According to r2SCAN, an O atom (bonded to 3 In and 1 Ga; 3.30 Å from the defect) at an O vacancy (charge 0; the missing O was bonded to 2 Ga and 1 Zn; nearest metals Zn at 1.5 Å, Ga at 1.5 Å, Ga at 2.6 Å, In at 3.3 Å and In at 3.8 Å) in a-InGaZnO₄ at a low density of 5.24 g/cm³ (remark: such values missed their lab check; a learned potential made the glass; includes a lasting rearrangement of the glass) has a ¹⁷O NMR quadrupolar coupling parameter C_Q of 1.20 MHz and an electric field gradient asymmetry parameter of 0.58.